Calculated properties

1. AlZn2PdLa in Imm2: r2SCAN 3d-projected electron count per Zn site in the occupied bands 9.9, barycentre of the filled part of the Zn 3d band referenced to the Fermi energy -7.35 eV, 3p-projected electron count per Al site in the occupied bands 2.7, barycentre of the filled part of the Al 3p band referenced to the Fermi energy -2.65 eV
2. V2RhBaO8 in P-3: r2SCAN 5p-projected electron count per Ba site in the occupied bands 5.9, mean energy of the filled barium 5p states measured from the valence band edge -11.16 eV, 4d-projected electron count per Rh site in the occupied bands 6.8, mean energy of the filled rhodium 4d states measured from the valence band edge -3.39 eV, 3d-projected electron count per V site in the occupied bands 3.0, mean energy of the filled vanadium 3d states measured from the valence band edge -3.82 eV